First-principles data

When C1 Ge1 Sn2 (Pmm2, #25) is calculated with MS2 (remark: doubtful: it includes the strain energy of another functional's geometry), the formation energy per atom is 0.61 eV/atom. We ran BLYP on Ca3 Se1 Si1 (P3m1, #156) and found that its formation energy per atom is -0.93 eV/atom. When Hf2 Si8 Ti3 W3 (Pmm2, #25) is calculated with PET-OMat-S (machine-learned potential), the formation energy per atom is -0.29 eV/atom. We ran PET-OMAD-S (machine-learned potential) on Cd3 Ga1 N1 (Pm-3m, #221) and found that its formation energy per atom is 0.45 eV/atom. We ran GGA-PBE on rutile tungsten dioxide (P4<sub>2</sub>/mnm, #136) and found that its formation energy per atom is -1.85 eV/atom. Experiment gives WO2 (P21/c) a formation enthalpy of -589.9 kJ/mol, or -2.038 eV/atom (298 K). When Hf2 Ru3 Si3 V1 (Amm2, #38) is calculated with SCAN (remark: doubtful: it includes the strain energy of another functional's geometry), the formation energy per atom is -0.84 eV/atom. When Ba1 O9 Sr2 Zr3 (P4/mmm, #123) is calculated with r2SCAN+rVV10 (remark: doubtful: it includes the strain energy of another functional's geometry), the formation energy per atom is -3.68 eV/atom. When Au1 Ni2 Sn1 (P-6m2, #187) is calculated with r2SCAN meta-GGA (remark: doubtful: it includes the strain energy of another functional's geometry), the formation energy per atom is 0.03 eV/atom. We ran PET-OMat-S (machine-learned potential) on N5 Sc4 Y1 (Immm, #71) and found that its formation energy per atom is -1.90 eV/atom. We ran PBE+U on F11 Hf2 Li1 Mn1 (Cm, #8) and found that its formation energy per atom is -3.84 eV/atom. When ordered Cd<sub>0.2</sub>Hg<sub>0.8</sub>Te (Imm2, #44) is calculated with r2SCAN meta-GGA, the formation energy per atom is -0.26 eV/atom. When As1 In2 Sb2 Sc1 (P-6m2, #187) is calculated with DFT-LDA, the formation energy per atom is -0.20 eV/atom. When In2 N1 P1 (P-3m1, #164) is calculated with rVV10, the formation energy per atom is 0.43 eV/atom. When Ta2Ga3 (P4/m) is calculated with PW91 (remark: doubtful: it includes the strain energy of another functional's geometry), the formation energy per atom is -0.09 eV/atom. We ran RPBE on LuGaO3 (C2/m) (remark: doubtful: it includes the strain energy of another functional's geometry) and found that its formation energy per atom is -2.63 eV/atom. We ran MACE-MPA-0 (machine-learned potential) on MoTi3V2N6 (Pmm2) and found that its formation energy per atom is -1.27 eV/atom. We ran r2SCAN meta-GGA on LuNbC2 (R-3m) (remark: doubtful: it includes the strain energy of another functional's geometry) and found that its formation energy per atom is -0.74 eV/atom. We ran DFT-LDA on Au3 Sn1 (Pm-3m, #221) and found that its formation energy per atom is -0.03 eV/atom. We ran PBE+D3(BJ) on InSbTe3 (P-1) and found that its formation energy per atom is -0.19 eV/atom. We ran GGA-PBEsol on Al3 As2 Sb1 (I-4m2, #119) and found that its formation energy per atom is -0.30 eV/atom. We ran r2SCAN meta-GGA on Ni2 Th1 (Fd-3m, #227) and found that its formation energy per atom is -0.29 eV/atom. We ran GGA-PBEsol on Hf1 Mo1 N2 (P-6m2, #187) and found that its formation energy per atom is -1.12 eV/atom. We ran MACE-MPA-0 (machine-learned potential) on Al1 Ga1 La2 O6 (P4/mmm, #123) and found that its formation energy per atom is -3.12 eV/atom. We ran GGA-PBE on Fe3 Pt2 Re3 (Amm2, #38) (remark: doubtful: it includes the strain energy of another functional's geometry) and found that its formation energy per atom is -0.04 eV/atom.